Simulation summary

HfSi₂W (space group Pmmm), at 3 GPa | WC | near-Fermi-level density of states (DOS, window half-width ≈ 0.2 eV) 0.532 states/eV per atom | ⟨vF⟩ 5.424 10⁵ m/s
AlLa₂O₆Ru (space group I4/m) | BLYP | near-Fermi-level density of states (DOS, window half-width ≈ 0.2 eV) 0.442 states/eV per atom | degree of spin polarisation around EF -85.84 % | largest local spin magnetic moment μ_spin 0.650 Bohr magnetons
AlCoPt (space group P3m1), on the lattice of CoPtNi | PBEsol | near-Fermi-level density of states (DOS, window half-width ≈ 0.2 eV) 0.695 states/eV per atom | ⟨vF⟩ 3.998 10⁵ m/s
zinc-blende niobium(III) nitride | r2SCAN | near-Fermi-level density of states (DOS, window half-width ≈ 0.2 eV) 0.691 states/eV per atom | ⟨vF⟩ 3.692 10⁵ m/s | total energy with respect to the P63/mmc structure 455.2 meV/atom
Rh (space group Fm-3m) | PW91 | near-Fermi-level density of states (DOS, window half-width ≈ 0.2 eV) 1.396 states/eV per atom | ⟨vF⟩ 5.793 10⁵ m/s
ordered Hf₀.₂Ti₀.₈N (space group I4/m), -4.5% biaxial strain in the (100) plane | PBEsol | near-Fermi-level density of states (DOS, window half-width ≈ 0.2 eV) 0.395 states/eV per atom | elastic strain energy 93.60 meV/atom | average in-plane stress (tensile positive) -36.28 GPa
CuAl2-type dimolybdenum boride, -2% biaxial strain in the (001) plane | LDA | near-Fermi-level density of states (DOS, window half-width ≈ 0.2 eV) 0.670 states/eV per atom
In₂LiRh (space group Fm3̄m) | LDA | near-Fermi-level density of states (DOS, window half-width ≈ 0.2 eV) 0.393 states/eV per atom | ⟨vF⟩ 8.577 10⁵ m/s
CGeSiSn (space group Cm) | LDA | near-Fermi-level density of states (DOS, window half-width ≈ 0.2 eV) 0.275 states/eV per atom
Co2PtPd2Ni3 (space group Pmm2), +1.5% shear strain between [001] and [100] | PBEsol | near-Fermi-level density of states (DOS, window half-width ≈ 0.2 eV) 1.441 states/eV per atom | degree of spin polarisation around EF -73.72 % | largest local spin magnetic moment μ_spin 1.870 Bohr magnetons | elastic strain energy 1.096 meV/atom | τ 1.922 GPa
PdPtTe₂ (space group P3̄m1) | PBEsol | near-Fermi-level density of states (DOS, window half-width ≈ 0.2 eV) 0.521 states/eV per atom | ⟨vF⟩ 5.613 10⁵ m/s
FeMnNi₂ (space group I4̄m2), +2.4% biaxial strain in the (001) plane | LDA (remark: not the ground state) | near-Fermi-level density of states (DOS, window half-width ≈ 0.2 eV) 0.862 states/eV per atom | ⟨vF⟩ 2.427 10⁵ m/s | degree of spin polarisation around EF -22.27 % | largest local spin magnetic moment μ_spin 3.244 Bohr magnetons | average in-plane stress (tensile positive) 4.325 GPa
C₃Ge₂ (space group R3m), -3% biaxial strain in the (0001) plane, other dimensions held | optB88-vdW (remark: doubtful) | near-Fermi-level density of states (DOS, window half-width ≈ 0.2 eV) 0.145 states/eV per atom
GePdPt₃Si₃ (space group Pm), +3% biaxial strain in the (100) plane, other dimensions held | PBEsol | near-Fermi-level density of states (DOS, window half-width ≈ 0.2 eV) 0.281 states/eV per atom | elastic strain energy 29.32 meV/atom | average in-plane stress (tensile positive) 10.06 GPa
C₂CrMo (space group P4/mmm) | optB88-vdW | near-Fermi-level density of states (DOS, window half-width ≈ 0.2 eV) 0.507 states/eV per atom | ⟨vF⟩ 3.756 10⁵ m/s | degree of spin polarisation around EF 10.59 % | largest local spin magnetic moment μ_spin 1.867 Bohr magnetons
titanium (space group Fm3̄m) | PBE | near-Fermi-level density of states (DOS, window half-width ≈ 0.2 eV) 1.636 states/eV per atom | ⟨vF⟩ 3.565 10⁵ m/s | G_VRH 33.15 GPa | E_VRH 90.21 GPa | c11 128.3 GPa | c12 97.71 GPa; vs measured: Ti (P63/mmc): shear modulus = 42 GPa (293 K); Ti (hcp): Young's modulus = 116 GPa (average)